Simulation summary

- ZrPtGe (P-62m): r²SCAN formation energy -1.01 eV per atom
- NiAsP (Pmn21): PBE formation energy -0.32 eV per atom
- Li4Cu7S7 (P3m1): r²SCAN formation energy -0.65 eV per atom
- UNBr (P4/nmm): HSE06+D3 formation energy -1.88 eV per atom
- ZrCo3BeB (P6/mmm): r²SCAN formation energy -0.37 eV per atom
- NaMoBr4 (I41md): r²SCAN formation energy -1.02 eV per atom
- EuIrGe2 (Cmcm): r²SCAN formation energy -0.73 eV per atom
- MgCoH3 (R-3c): r²SCAN formation energy -0.21 eV per atom
- BaCu2O4 (Cmmm): r2SCAN+rVV10 formation energy -1.47 eV per atom
- PrMg2Zn4 (I4/mmm): r²SCAN formation energy -0.25 eV per atom
- orthorhombic thallium pertechnetate: r²SCAN formation energy -1.46 eV per atom
- SrCdGe (P63/mmc): r²SCAN formation energy -0.57 eV per atom
- BaCrSb (P4/nmm): r2SCAN+rVV10 formation energy -0.71 eV per atom
- LaMgSb (I4/mmm): PBE formation energy -0.83 eV per atom
- LuTaIr2 (I4/mmm), no spin: r²SCAN formation energy -0.62 eV per atom
- KNaAu2O4 (Amm2): r2SCAN+rVV10 formation energy -0.91 eV per atom
- CaMg2 (Fd-3m): r²SCAN formation energy -0.13 eV per atom; vs experiment: CaMg2 (Laves phase, P63/mmc): formation enthalpy -40.2 kJ/mol (298 K, Sn solution calorimetry)
- LiCuGe (I4mm): r²SCAN formation energy -0.10 eV per atom
- KRuO4F (R3): r2SCAN+rVV10 formation energy -1.31 eV per atom
- Ta2Ru5B4 (Pbam): r²SCAN formation energy -0.45 eV per atom
- Ba2ScNbO6 (P-3m1): r²SCAN formation energy -3.38 eV per atom
- MnUSnO6 (P312): r2SCAN+U formation energy -2.48 eV per atom
- LiMg2Pt (Fm-3m): PBE formation energy -0.63 eV per atom
- Mg2RuSn (F-43m): r²SCAN formation energy -0.05 eV per atom